Computed values

L10 NiFe (space group P4/mmm), neutral vacant nickel site, cell size N_atoms = 32 by r²SCAN+rVV10 → mean density of states in a window of roughly ±0.4 eV centred on EF 0.599 states/eV per atom, spin polarization near the Fermi level -57.52 %, net spin magnetization integrated over the cell 55.63 Bohr magnetons, largest atomic spin magnetic moment 2.938 Bohr magnetons
Na3AgGe2S6 (space group P1) by PBE → conduction-band effective mass 0.34 m_e
NaBiF₂Cl₂ (space group P4mm) by PBEsol+D3(BJ) → calculated largest gap near EF 2.460 eV, calculated occupied-unoccupied gap 2.460 eV
Li₂GeSe₂S (space group Cc) by HSEsol → calculated E_gap 2.6 eV
TiSi2, (001) film, about 9 Å thick, with Hf for the outermost Ti by PBEsol → mean density of states in a window of roughly ±0.2 eV centred on EF 0.587 states/eV per atom
alpha-quartz SiO₂(101̄0) surface (space group P3₂21), film thickness 7.1 Å by PBE+D3(BJ) (remark: doubtful: it includes the strain energy of another functional's geometry) → specific surface energy 2.6 J m⁻² [experimental value: surface energy 1.03 J/m² (quartz, single crystal, (10-10) face, fracture surface energy, may include dissipation, double cantilever beam cleavage)]
ScAl₃C₃ (space group P6₃/mmc), neutral vacant scandium site, cell size N_atoms = 56 by LDA → calculated occupied-unoccupied gap 0.000 eV
Si₂GeN₄ (space group P2₁/m), carbon incorporated on the nitrogen sublattice (site 4 of 4), 1 out of 16 by r2SCAN (remark: doubtful: it includes the strain energy of another functional's geometry) → substitution energy 3.2 eV
CdHgIn2Al2O8 (space group Pm) by revTPSS (remark: doubtful: it includes the strain energy of another functional's geometry) → formation energy per atom -1.8 eV/atom
ZnSiN₂ (space group P3m1), aluminum incorporated on the zinc sublattice, 1 out of 9 by SevenNet-l3i5 (machine-learned potential) → substitution energy -2.9 eV
Mg₃ZnO₄ (space group Cmmm) by PBEsol → lattice parameter along the a axis 5.970 Å, b-axis length 8.450 Å, lattice constant c 2.992 Å
RhCo (space group P6̄m2) by r²SCAN+rVV10 (remark: doubtful: it includes the strain energy of another functional's geometry) → formation energy per atom 0.0 eV/atom